DFT results

The band of the Si-O stretch of OH bonded to Si (the higher in wavenumber of 2 such; one mode per cell) at the reacting site after the step O-SiMe3* + SiH2(NEt2)2 → O-SiH2(NEt2)* + SiMe3(NEt2) (earlier: SiMe3(NMe2) binds at O-H and loses NMe2 as HNMe2) on α-cristobalite SiO2(101) with 4.9 single silanols per nm² (1.6 nm² cell) was studied in rev-vdW-DF2 (remark: not checked against measurements; the product may have lower forms), where its infrared intensity (per cell, field normal to the surface) equals 150 km/mol.

Within DFT (PBEsol), the band of the C-H stretch of CH bonded to two C and O (one mode per cell) at the reacting site after the step O-AlMe(OiPr)* + H2O → O-Al(OH)(OiPr)* + CH4 (earlier: AlMe2(OiPr) monomer binds at O-H and loses Me as CH4) on amorphous InGaZnO4 with a surface OH density of 6.9 nm⁻² (1.2 nm² cell) (remark: not checked against measurements; one small patch, and a learned potential made the glass; the product may have lower forms) is found to have an infrared intensity (per cell, field normal to the surface) of 0.1 km/mol.

The band of the antisymmetric deformation of CH3 bonded to N (mixed with the umbrella of CH3 bonded to N; the lower in wavenumber of 2 such; 3 modes per cell) at the reacting site after the step Si-H* + Hf(NEtMe)4 → Si-Hf(NEtMe)3* + HNEtMe on Si(111), with one H on each top Si atom (1.2 nm² cell) was studied in rev-vdW-DF2 (remark: not checked against measurements; the product may have lower forms), where its infrared intensity (per cell, field normal to the surface) equals 4.8 km/mol.

The band of the wag of CH2 bonded to C and N (mixed with the umbrella of CH3 bonded to C; one mode per cell) at the reacting site after the step N-Hf(NH2)(NEtMe)2* + NH3 → N-Hf(NH2)2(NEtMe)* + HNEtMe (earlier: Hf(NEtMe)4 binds at N-H and loses NEtMe as HNEtMe, then NH3 replaces the grafted group's NEtMe with NH2, releasing HNEtMe) on β-Si3N4(0001) covered with NH2 (6.0 nm⁻²) and NH (6.0 nm⁻²) (1.5 nm² cell) was studied in rev-vdW-DF2 (remark: not checked against measurements; the product may have lower forms), where its infrared intensity (per cell, field normal to the surface) equals 0.8 km/mol.